Formula & Symmetry & Case & Theory & Remark & Result \\
\hline
bare (110) surface of rutile SnO2 & - & top Sn atom (originally bonded to 5 O) carrying 1 hfac (the surface has 1 H on its O atoms), 1.29 nm² cell & r2SCAN+rVV10 & sensitive to the slab's thickness & Bader charge of the Sn atom 2.63 e; total Bader charge of the ligands -0.76 e; outward displacement of the Sn atom 0.12 Å; length of the Sn atom's shortest bond to the surface 2.04 Å; number of the Sn atom's remaining bonds to the surface 5 \\
SnF4(001) surface & - & top Sn atom (originally bonded to 6 F) carrying 3 Cl (the surface has 3 F fewer), 1.65 nm² cell & r2SCAN+rVV10 & a state may be metastable & Bader charge of the Sn atom 2.44 e; total Bader charge of the ligands -1.47 e; outward displacement of the Sn atom 0.66 Å; length of the Sn atom's shortest bond to the surface 2.05 Å; number of the Sn atom's remaining bonds to the surface 3 \\
tetragonal BaTiO3 & P4mm & Sn on Ti's site & r2SCAN & the perfect host is probably unstable at 0 K & Bader charge of the Sn atom (defect charge 0) 2.56 e \\